{"compound": "Zr3Pt4Sb4", "space_group": "I-42m", "method": "r2SCAN", "atomic volume [Å³/atom]": 23.2}